| Formula | Space group | System | Functional | Remark | Result |
|---|---|---|---|---|---|
| zinc-blende ZnSe | F-43m | Li on Zn's site next to Li on Zn's site, charge 0, atom: Li with 3 Se at 2.43 to 2.45 Å, part of the defect | HSE06 ΔSCF on r²SCAN geometries | such values missed their lab check, which had only other elements | Li 1s BE shift referenced to the lithium-on-zinc defect with charge -1 1.13 eV |
| beta-gallium(III) oxide | C2/m | nitrogen-on-oxygen substitution neighboring lithium at an interstitial site, charge 0, on the O site with 4 Ga at 1.87 to 2.07 Å, atom: Li with 4 O at 1.77 to 2.13 Å and 2 Ga at 2.30 to 2.34 Å, part of the defect | PBEsol ΔSCF on r²SCAN geometries | such values missed their lab check, which had only other elements | Li 1s BE shift referenced to the lithium-on-gallium defect with charge -2 1.45 eV |